| formula | symmetry | case | method | remark | conduction band minimum below the vacuum level [eV] |
|---|---|---|---|---|---|
| BaRuPtO<sub>6</sub> | P312 | (11-20) surface, 10.5 Å film | DFT-HSE06 | - | 4.91 |
| W<sub>2</sub>Mo<sub>3</sub>S<sub>10</sub> | Cm | isolated sheet, 2 layers | vdW-DF-cx | doubtful | 4.37 |
| In<sub>2</sub>Te<sub>5</sub> | C2/m | isolated sheet, 4 layers | mTASK | - | 3.61 |
| Ca2NH | R-3m | (11-20) surface, 7.1 Å film | r2SCAN+rVV10 | - | 1.49 |